GaZnLuO4 [R3m] by DFT (r2SCAN) => density 7.42 g/cm^3, energy above the lowest-energy combination of other phases 40 meV atom⁻¹, cohesive energy of the solid 5.44 eV/atom
Co4InAs3 [Imm2] by r2SCAN+rVV10 => density 8.62 g/cm^3, energy above the lowest-energy combination of other phases 53 meV atom⁻¹, cohesive energy of the solid 4.11 eV/atom, DOS at EF 0.31 per eV per atom
Ta2LaSbO9 [Cmcm] by r2SCAN+D4 => density 7.33 g/cm^3, energy above the lowest-energy combination of other phases 29 meV atom⁻¹
Ru2CaGe2 [I4/mmm] by DFT (r2SCAN) => density 7.12 g/cm^3, energy above the lowest-energy combination of other phases -78 meV atom⁻¹, cohesive energy of the solid 5.04 eV/atom, DOS at EF 0.38 per eV per atom
Ni7Fe5 [P4/mmm] by DFT (r2SCAN) => density 8.64 g/cm^3, energy above the lowest-energy combination of other phases 2 meV atom⁻¹, cohesive energy of the solid 4.77 eV/atom, DOS at EF 0.53 per eV per atom
NaSbTe2 [R-3m] by r2SCAN+rVV10 => density 5.36 g/cm^3, energy above the lowest-energy combination of other phases -30 meV atom⁻¹, cohesive energy of the solid 2.77 eV/atom; vs experiment: NaSbTe2 (cubic, Fm-3m): density = 5.24 g/cm³ (X-ray density, metastable, quenched)
Pd4Sc5Si6 [Immm] by DFT (r2SCAN) => density 5.46 g/cm^3, energy above the lowest-energy combination of other phases -55 meV atom⁻¹, cohesive energy of the solid 5.30 eV/atom, DOS at EF 0.30 per eV per atom
RhMg2Ge [P63/mmc] by DFT (r2SCAN) => density 5.38 g/cm^3, energy above the lowest-energy combination of other phases -8 meV atom⁻¹, cohesive energy of the solid 3.71 eV/atom, DOS at EF 0.23 per eV per atom
Mg3SeS2 [Cc] by DFT (r2SCAN) => density 2.51 g/cm^3, energy above the lowest-energy combination of other phases 27 meV atom⁻¹, cohesive energy of the solid 3.84 eV/atom
SrSiN2 [P21/c] by DFT (r2SCAN) => density 4.33 g/cm^3, energy above the lowest-energy combination of other phases -90 meV atom⁻¹, cohesive energy of the solid 5.40 eV/atom
AlInMnS4 [R3m] by r2SCAN+rVV10 => density 3.52 g/cm^3, energy above the lowest-energy combination of other phases 71 meV atom⁻¹, cohesive energy of the solid 4.17 eV/atom
Fe2As [P4/nmm] by DFT (r2SCAN) => density 7.39 g/cm^3, energy above the lowest-energy combination of other phases 42 meV atom⁻¹, cohesive energy of the solid 4.10 eV/atom, DOS at EF 0.43 per eV per atom
CaZnAl3 [I4mm] by DFT (r2SCAN) => density 3.15 g/cm^3, energy above the lowest-energy combination of other phases -23 meV atom⁻¹, cohesive energy of the solid 3.19 eV/atom, DOS at EF 0.21 per eV per atom
Ti8O13 [R-3] by DFT (r2SCAN) => density 4.08 g/cm^3, energy above the lowest-energy combination of other phases 28 meV atom⁻¹, cohesive energy of the solid 6.72 eV/atom
indium oxybromide [Pmmn] by r2SCAN+rVV10 => density 5.49 g/cm^3, energy above the lowest-energy combination of other phases -2 meV atom⁻¹, cohesive energy of the solid 3.84 eV/atom
CaFe2O4 [Pnma] by r2SCAN+U => density 4.80 g/cm^3, energy above the lowest-energy combination of other phases -8 meV atom⁻¹; vs experiment: density = 4.68 g/cm³
Zr2InN [P63/mmc] by DFT (r2SCAN) => density 7.40 g/cm^3, energy above the lowest-energy combination of other phases -18 meV atom⁻¹, DOS at EF 0.40 per eV per atom; vs experiment: density = 7.53 g/cm³ (theoretical density from lattice parameters)
Sc2S [Pnma] by DFT (r2SCAN) => density 3.59 g/cm^3, energy above the lowest-energy combination of other phases 81 meV atom⁻¹, cohesive energy of the solid 5.00 eV/atom, DOS at EF 0.65 per eV per atom
Ca4NaB3N6 [Im-3m] by DFT (r2SCAN) => density 2.65 g/cm^3, energy above the lowest-energy combination of other phases -17 meV atom⁻¹, cohesive energy of the solid 5.33 eV/atom
NdRb2As5O15 [Cc] by DFT (r2SCAN) => density 4.12 g/cm^3, energy above the lowest-energy combination of other phases 38 meV atom⁻¹
GaBa [R-3m] by r2SCAN+rVV10 => density 4.46 g/cm^3, energy above the lowest-energy combination of other phases 18 meV atom⁻¹, cohesive energy of the solid 3.11 eV/atom, DOS at EF 0.31 per eV per atom
RuLaSi3 [I4mm] by DFT (r2SCAN) => density 5.94 g/cm^3, energy above the lowest-energy combination of other phases 4 meV atom⁻¹, cohesive energy of the solid 5.58 eV/atom, DOS at EF 0.37 per eV per atom
Zr2ScN3 [Immm] by DFT (r2SCAN) => density 6.31 g/cm^3, energy above the lowest-energy combination of other phases 2 meV atom⁻¹, cohesive energy of the solid 7.01 eV/atom, DOS at EF 0.26 per eV per atom
MoTa2Ti [Immm] by DFT (r2SCAN) => density 12.26 g/cm^3, energy above the lowest-energy combination of other phases 52 meV atom⁻¹, cohesive energy of the solid 6.62 eV/atom, DOS at EF 1.01 per eV per atom